According to PET-OMat-S (machine-learned potential), Ge substituting for Ga in InGaZnO4 (R3m) (1 in 4) has a substitutional energy of 1.5 eV. According to PET-OMat-S (machine-learned potential), Bi at the Sb position in Cu₂Sb (P4/nmm, no. 129) (1 out of 8) has a substitutional energy of 0.4 eV. At the PBEsol+D3(BJ) level, Al at the Mg position in MgZnO₂ (P-4m2, no. 115) (1 out of 8) (remark: doubtful) shows a substitutional energy of 0.0 eV. According to PET-MAD-S 1.6 (machine-learned potential), Nb at the Mo position in TiMoSi₄ (F222, no. 22) (1 out of 6) has a substitutional energy of -0.4 eV. At the DFT-r2SCAN level, Si substituting for Al in Al (Fm-3m) (1 in 27) (remark: doubtful) shows a substitutional energy of 0.7 eV. According to DFT-r2SCAN, P at the Se position in Cd₂SeTe (R3m, no. 160) (1 out of 7) has a substitutional energy of 2.1 eV. At the DFT-PBEsol level, Zn at the Al position (6-fold site) in MgAl₂O₄ (Imma, no. 74) (1 out of 8) (remark: doubtful: it includes the strain energy of another functional's geometry) shows a substitutional energy of 5.9 eV. According to DFT-r2SCAN, Nb at the Mo position (site 2 of 2) in MoN (P6₃/mmc, no. 194) (1 out of 16) (remark: doubtful: it includes the strain energy of another functional's geometry) has a substitutional energy of -1.6 eV. According to DFT-PBE, Ag at the Zn position in ZnTe (1 out of 16) has a substitutional energy of 1.2 eV. According to DFT-PBE, As at the Ge position in SnSiGe₂ (I-42d, no. 122) (1 out of 16) (remark: doubtful) has a substitutional energy of 0.2 eV. According to DFT (LDA), Ga at the Si position in orthorhombic NiSi (Pnma, no. 62) (1 out of 16) (remark: doubtful: it includes the strain energy of another functional's geometry) has a substitutional energy of 0.3 eV. At the PBE+D3 level, Br at the Se position (site 1 of 3) in In₂Ga₂Se₃Te (P1, no. 1) (+1% biaxial strain in the (100) plane (indexed on the ordered cell), 1 in 12) (remark: doubtful: it includes the strain energy of another functional's geometry) shows a substitutional energy of 0.6 eV. According to PW91, Ga at the Al position in NiCuAl (I4mm, no. 107) (1 out of 9) (remark: doubtful: it includes the strain energy of another functional's geometry) has a substitutional energy of 0.6 eV. At the DFT-r2SCAN level, Ag at the Pt position in Ti₂VPt (Fm-3m, no. 225) (1 out of 8) (remark: doubtful) shows a substitutional energy of 3.1 eV. According to DFT-PBEsol, Pb substituting for In (site 1 of 2) in AgCuIn2Te4 (I-4) (1 in 8) (remark: doubtful: it includes the strain energy of another functional's geometry) has a substitutional energy of 0.8 eV. At the SevenNet-0 (machine-learned potential) level, Zr at the Hf position in HfTa₂C₃ (I4/mmm, no. 139) (1 out of 5) shows a substitutional energy of 0.3 eV. At the PET-OMat-S (machine-learned potential) level, Te substituting for Sb (next to 1 Ga and 3 In) in InGa2AsSb2 (P3m1) (1 in 8) shows a substitutional energy of -0.5 eV. At the PET-OMAD-S (machine-learned potential) level, N at the C position (next to 1 Nb and 3 Si) in NbSiC₂ (P6₃mc, no. 186) (1 out of 16) shows a substitutional energy of -1.6 eV. At the DFT-r2SCAN level, Nb at the Hf position in HfZrGeTiO₈ (I-4, no. 82) (1 out of 4) (remark: doubtful: it includes the strain energy of another functional's geometry) shows a substitutional energy of 3.6 eV. At the vdW-DF-cx level, S at the Ge position (site 5 of 5) in SiGe (Cm, no. 8) (1 out of 15) (remark: doubtful: it includes the strain energy of another functional's geometry) shows a substitutional energy of 1.2 eV. According to DFT-r2SCAN, W at the Nb position (3-fold site) in Ta₂NbN₃ (P3, no. 143) (1 out of 6) (remark: doubtful: it includes the strain energy of another functional's geometry) has a substitutional energy of 1.9 eV. At the WC level, Al at the Sn position (next to 3 Ge and 1 Sn) in Sn₃Ge₂Si (P3m1, no. 156) (1 out of 12) (remark: doubtful: it includes the strain energy of another functional's geometry) shows a substitutional energy of 0.1 eV. At the DFT-PBEsol level, N at the C position in ZrTaC₂ (R-3m, no. 166) (1 out of 14) shows a substitutional energy of -1.6 eV. According to DFT (LDA), Zn substituting for Ga (site 2 of 4) in Ga4N3P (P3m1) (1 in 16) (remark: doubtful: it includes the strain energy of another functional's geometry) has a substitutional energy of 0.0 eV.